Simulation summary

Cs2AgCrBr6 (Fm-3m) was studied in r2SCAN+U+rVV10 shifted to the HSE06 gap, where its refractive index at long wavelengths equals 2.13, its electronic permittivity equals 4.55, its refractive index at 589 nm equals 2.43, its onset of direct absorption at 1 per μm equals 2.57 eV, its calculated onset above band gap equals 0.51 eV and its onset of direct absorption at 10 per μm equals 2.60 eV.
Within r2SCAN shifted to the HSE06 gap, LaAu2O4 (C2/c) is found to have a refractive index at long wavelengths of 2.51, an electronic permittivity of 6.29, a refractive index at 589 nm of 2.62, a birefringence at long wavelengths of 0.164, a birefringence at 589 nm of 0.769 and an onset of direct absorption at 1 per μm of 1.92 eV.
Zn3PI2Br (Pm) was studied in r2SCAN+rVV10 shifted to the HSE06 gap, where its refractive index at long wavelengths equals 2.28, its electronic permittivity equals 5.21, its refractive index at 589 nm equals 2.40, its birefringence at long wavelengths equals 0.041, its birefringence at 589 nm equals 0.042 and its Abbe number equals 14.
Within r2SCAN shifted to the HSE06 gap, LaUO2(CN2) (Cm) is found to have a refractive index at long wavelengths of 2.45, an electronic permittivity of 5.99, a refractive index at 589 nm of 1.96, a birefringence at long wavelengths of 0.228, a birefringence at 589 nm of 1.495 and an onset of direct absorption at 1 per μm of 1.57 eV.
Within r2SCAN+rVV10 shifted to the HSE06 gap, Ag3ReBr7 (Cm) is found to have a refractive index at long wavelengths of 2.20, an electronic permittivity of 4.85, a refractive index at 589 nm of 2.40, a birefringence at long wavelengths of 0.039, a birefringence at 589 nm of 0.056 and an onset of direct absorption at 1 per μm of 2.41 eV.
C16H10O4 (P21/c) was studied in r2SCAN+rVV10 shifted to the HSE06 gap, where its refractive index at long wavelengths equals 2.02, its electronic permittivity equals 4.09, its refractive index at 589 nm equals 2.36, its birefringence at long wavelengths equals 0.339, its birefringence at 589 nm equals 0.695 and its onset of direct absorption at 1 per μm equals 2.56 eV.
Rb2Al2As2O7 (P-3m1) was studied in r2SCAN shifted to the HSE06 gap, where its refractive index at long wavelengths equals 1.67, its electronic permittivity equals 2.78, its refractive index at 589 nm equals 1.69, its birefringence at long wavelengths equals 0.051, its birefringence at 589 nm equals 0.057 and its Abbe number equals 40.
V(SO4)2Cl (C2/m) was studied in r2SCAN+rVV10 shifted to the HSE06 gap, where its refractive index at long wavelengths equals 1.96, its electronic permittivity equals 3.85, its refractive index at 589 nm equals 2.24, its birefringence at long wavelengths equals 0.151, its birefringence at 589 nm equals 0.346 and its onset of direct absorption at 1 per μm equals 2.05 eV.
Within r2SCAN+rVV10 shifted to the HSE06 gap, Na4P2Se6 (C2/m) is found to have a refractive index at long wavelengths of 2.21, an electronic permittivity of 4.90, a refractive index at 589 nm of 2.33, a birefringence at long wavelengths of 0.223, a birefringence at 589 nm of 0.259 and a Abbe number of 13.
Within r2SCAN shifted to the HSE06 gap + spin-orbit coupling, Cs3IBr2 (P-3m1) is found to have a refractive index at long wavelengths of 1.65, an electronic permittivity of 2.74, a refractive index at 589 nm of 1.68, a birefringence at long wavelengths of 0.003, a birefringence at 589 nm of 0.003 and a Abbe number of 31.
Ba5Zr2N6 (P-1) was studied in r2SCAN shifted to the HSE06 gap, where its refractive index at long wavelengths equals 2.47, its electronic permittivity equals 6.11, its refractive index at 589 nm equals 2.68, its birefringence at long wavelengths equals 0.086, its birefringence at 589 nm equals 0.117 and its onset of direct absorption at 1 per μm equals 2.68 eV.
Within r2SCAN shifted to the HSE06 gap, Ca2MgCrN4 (Pmn2_1) is found to have a refractive index at long wavelengths of 2.41, an electronic permittivity of 5.81, a refractive index at 589 nm of 2.62, a birefringence at long wavelengths of 0.072, a birefringence at 589 nm of 0.136 and an onset of direct absorption at 1 per μm of 2.81 eV.
C7H6K3N3O4PbS3 (P2_1/m) was studied in r2SCAN+rVV10 shifted to the HSE06 gap, where its refractive index at long wavelengths equals 1.77, its electronic permittivity equals 3.12, its refractive index at 589 nm equals 1.81, its birefringence at long wavelengths equals 0.246, its birefringence at 589 nm equals 0.276 and its Abbe number equals 25.
Within r2SCAN+rVV10 shifted to the HSE06 gap, BaSm2S4 (Pnma) is found to have a refractive index at long wavelengths of 2.37, an electronic permittivity of 5.60, a refractive index at 589 nm of 2.50, a birefringence at long wavelengths of 0.052, a birefringence at 589 nm of 0.064 and an onset of direct absorption at 1 per μm of 3.23 eV.
Within r2SCAN+U shifted to the HSE06 gap, Sr2CoRuO6 (C2/m) is found to have a refractive index at long wavelengths of 2.58, an electronic permittivity of 6.64, a refractive index at 589 nm of 2.99, a birefringence at long wavelengths of 0.359, a birefringence at 589 nm of 0.849 and an onset of direct absorption at 1 per μm of 2.43 eV.
Within r2SCAN shifted to the HSE06 gap, BiCu2O2(AsO4) (Pnma) is found to have a refractive index at long wavelengths of 2.08, an electronic permittivity of 4.31, a refractive index at 589 nm of 2.14, a birefringence at long wavelengths of 0.109, a birefringence at 589 nm of 0.137 and a Abbe number of 21.
Hg2PdF4 (Immm) was studied in r2SCAN+rVV10 shifted to the HSE06 gap, where its refractive index at long wavelengths equals 1.99, its electronic permittivity equals 3.97, its refractive index at 589 nm equals 2.09, its birefringence at long wavelengths equals 0.445, its birefringence at 589 nm equals 0.573 and its Abbe number equals 11.
Within r2SCAN+rVV10 shifted to the HSE06 gap, BaWS4 (I41/a) is found to have a refractive index at long wavelengths of 2.49, an electronic permittivity of 6.22, a refractive index at 589 nm of 2.82, a birefringence at long wavelengths of 0.028, a birefringence at 589 nm of 0.023 and an onset of direct absorption at 1 per μm of 2.35 eV.
Within r2SCAN+rVV10 shifted to the HSE06 gap, Na2InSbSe4 (P2/m) is found to have a refractive index at long wavelengths of 3.03, an electronic permittivity of 9.17, a refractive index at 589 nm of 3.73, a birefringence at long wavelengths of 0.306, a birefringence at 589 nm of 0.884 and an onset of direct absorption at 1 per μm of 1.76 eV.
Rb2Ti(BO3)2 (R-3m) was studied in r2SCAN shifted to the HSE06 gap, where its refractive index at long wavelengths equals 1.84, its electronic permittivity equals 3.37, its refractive index at 589 nm equals 1.88, its birefringence at long wavelengths equals 0.133, its birefringence at 589 nm equals 0.150 and its Abbe number equals 26.
MnV2SbO8 (Cmmm) was studied in r2SCAN+U shifted to the HSE06 gap, where its refractive index at long wavelengths equals 2.64, its electronic permittivity equals 6.99, its refractive index at 589 nm equals 4.07, its birefringence at long wavelengths equals 0.431, its birefringence at 589 nm equals 2.900 and its onset of direct absorption at 1 per μm equals 2.12 eV.
Na2CrF4 (P2_1/c) was studied in r2SCAN+U shifted to the HSE06 gap, where its refractive index at long wavelengths equals 1.44, its electronic permittivity equals 2.07, its refractive index at 589 nm equals 1.45, its birefringence at long wavelengths equals 0.021, its birefringence at 589 nm equals 0.028 and its Abbe number equals 50.
Mg14FeCrO16 (Pmmm) was studied in r2SCAN+U shifted to the HSE06 gap, where its refractive index at long wavelengths equals 1.73, its electronic permittivity equals 3.00, its refractive index at 589 nm equals 1.75, its birefringence at long wavelengths equals 0.015, its birefringence at 589 nm equals 0.022 and its onset of direct absorption at 1 per μm equals 3.09 eV.
Within r2SCAN+U shifted to the HSE06 gap, Li2MnP4O12 (Pnma) is found to have a refractive index at long wavelengths of 1.60, an electronic permittivity of 2.54, a refractive index at 589 nm of 1.61, a birefringence at long wavelengths of 0.030, a birefringence at 589 nm of 0.031 and a Abbe number of 77.